Computed values

orthorhombic LiY<sub>2</sub>O<sub>3</sub>H in Immm, orthorhombic / MACE-MPA-0 (machine-learned potential) (remark: without LO-TO splitting) / top zone-centre optical mode 1571 cm⁻¹